With ωB97X-D3(BJ), we obtain for the transition state of the gas-phase reaction MoCl5 + Si(OH)(OSiH3)3 → Mo(OH)Cl4 + SiCl(OSiH3)3 (doublet path; second reactant: a molecular model of a lone silanol; surface modeled: silica) a length of the forming Si–Cl bond of 2.33 Å and a Mayer bond order between the bond-forming Si and Cl atoms of 0.58.
Calculations on the reactant complex of the gas-phase ligand exchange ScCl3 + SiH2Cl2 → ScHCl2 + SiHCl3 (singlet) with ωB97X-D3(BJ) yield a Si–Cl distance (bond formed in the reaction) of 3.30 Å and a MBO(Si–Cl) for the bond formed during the reaction of 0.07.